First-principles data

Compound; Symmetry; System; Functional; Remark; Energy of substitution [eV]
inverse perovskite Sr3SnO; -; Sb-for-Sn substitution, 1 in 7; PET-OMat-S (machine-learned potential); -; -0.48
hexagonal WCr2P3; P-6m2, No. 187; Fe-for-Cr substitution, 1 in 8; rVV10; doubtful: it includes the strain energy of another functional's geometry; 0.41
monoclinic BiNbO4 (bismuth orthoniobate); P2/c, No. 13; Zr-for-Nb substitution, 1 in 4; GGA-PBE; -; -0.17
NbMoN2; Pmm2; Hf substituting for Nb, 1 in 8; PET-OMat-S (machine-learned potential); -; -1.18
L10 PdAu; -; In-for-Pd substitution, 1 in 16; PET-MAD-S 1.6 (machine-learned potential); -; -1.38
trigonal S (sulphur); P3121, No. 152; substitutional Se, 1 in 27; GGA-PBE; -; 0.10
trigonal Sc2Ge2S5; P-3m1, No. 164; Cl-for-S substitution (next to 3 Ge and 3 Sc), 1 in 20; MACE-MPA-0 (machine-learned potential); doubtful: it includes the strain energy of another functional's geometry; -0.12
rhombohedral Si4Ge3C; R3m, No. 160; Ga-for-Si substitution (site 2 of 2), under +3% of biaxial strain in the (111) plane, 1 in 16; GGA-PBE; doubtful: it includes the strain energy of another functional's geometry; 0.09
cubic V (vanadium metal); Im-3m, No. 229; substitutional Mn, 1 in 32; PET-OMat-S (machine-learned potential); -; -0.71
orthorhombic WMo2Si6; C222, No. 21; P-for-Si substitution (next to 4 Mo, 5 Si and 1 W), 1 in 24; GGA-PBEsol; -; 1.05
orthorhombic TiNbSi2; Immm, No. 71; Ta-for-Nb substitution, 1 in 8; GGA-PBE; -; 0.23
rhombohedral InAlO3; R32, No. 155; Sc-for-In substitution, 1 in 8; GGA-PBE; -; -4.95
monoclinic CaZrTa2O8; C2, No. 5; Mo-for-Ta substitution (site 2 of 2), 1 in 4; GGA-PBEsol; -; 3.53
cubic Hf3NbN4; Pm-3m, No. 221; O-for-N substitution (next to 6 Hf), 1 in 16; GGA-PBE; doubtful: it includes the strain energy of another functional's geometry; -0.85
tetragonal BP (boron monophosphide); I-4m2, No. 119; Si-for-P substitution, under +1.6% of biaxial strain in the (001) plane, 1 in 16; PBE+D3; -; 1.66
tetragonal SnCdSe2; P4/mmm, No. 123; Al-for-Cd substitution, 1 in 8; TPSS; doubtful: it includes the strain energy of another functional's geometry; 0.05
Hf2Nb3WN6; P3m1; Ta substituting for W, 1 in 4; MACE-MPA-0 (machine-learned potential); -; -2.39
trigonal GaAl2P2As; P3m1, No. 156; Pb-for-Al substitution (next to 3 As and 1 P), 1 in 8; SevenNet-l3i5 (machine-learned potential); -; 1.87
Ge2SbAuTe5; P3m1; I substituting for Te (next to 6 Ge), 1 in 20; r²SCAN; doubtful: it includes the strain energy of another functional's geometry; -0.22
Sc4InAl2GaN8; P2/m; Zn substituting for Al, 1 in 4; LDA; doubtful: it includes the strain energy of another functional's geometry; 3.49
cubic NiCuSi; F-43m, No. 216; Au-for-Cu substitution, 1 in 8; GGA-PBEsol; -; 0.34
trigonal WSeS (tungsten sulfide selenide); P3m1, No. 156; Mo-for-W substitution (next to 6 S), 1 in 12; PBE+D3(BJ); -; -0.21
HfTiH4; R-3m; Fe substituting for Ti, 1 in 4; PET-OMat-S (machine-learned potential); -; 1.97
AuCuSn2; P3m1; Ag substituting for Cu (site 3 of 3), 1 in 9; AM05; doubtful: it includes the strain energy of another functional's geometry; 0.20
rhombohedral ordered Mg0.4Zn0.6S; R3m, No. 160; Sb-for-Mg substitution (site 2 of 2), 1 in 8; SevenNet-0 (machine-learned potential); -; 3.46
hexagonal NaAuTe; P63/mmc, No. 194; I-for-Te substitution, 1 in 8; GGA-PBEsol; doubtful; 0.29
RuO2; P42/mnm; N substituting for O, 1 in 16; r²SCAN; -; 2.56
orthorhombic TaNi3; Pmmn, No. 59; Nb-for-Ta substitution, 1 in 8; PET-OMat-S (machine-learned potential); -; 0.28
tetragonal TiAl2; I41/amd, No. 141; Fe-for-Al substitution (next to 6 Al and 6 Ti), 1 in 16; GGA-PBEsol; doubtful: it includes the strain energy of another functional's geometry; 0.71
β-trisilicon tetranitride; -; O-for-N substitution (site 2 of 2), 1 in 16; SevenNet-l3i5+D3(BJ) (machine-learned potential); -; -0.97
TaNb5As3P3; C2; S substituting for P (next to 6 Nb), 1 in 9; GGA-PBEsol; -; -0.29
rhombohedral NaLiNb2O6; R3, No. 146; Zn-for-Na substitution, 1 in 4; GGA-PBEsol; doubtful: it includes the strain energy of another functional's geometry; 2.23